Computed values

Compound & Functional & ΔH$_r$(T = 298 K) [kJ/mol] \\
\hline
gas-phase reaction Al(CH$_3$)$_2$Cl + PH$_3$ → Al(CH$_3$)(PH$_2$)Cl + CH$_4$ & PBE0-D3(BJ)//ωB97X-D3(BJ) & -50.0 \\